HISS predicts that the (11-20) surface of CsInVCl6 (P312) (9.8 Å film) (remark: not the ground state; doubtful: the result may owe much to the strain of another method's geometry) has a conduction band minimum below the vacuum level of 5.76 eV.